Calculated properties

| compound | symmetry | theory | imaginary part of the interband dielectric function at 3 eV | imaginary part of the interband dielectric function at 5 eV |
|---|---|---|---|---|
| Hf6IrAl2 | P-62m | r²SCAN | 16 | 11 |